DFT results

When wurtzite aluminum phosphide is calculated with LDA, the effective mass of electrons is 0.31 m_0. When ZrHf3O8 [Immm] is calculated with r2SCAN, the effective mass of electrons is 0.88 m_0.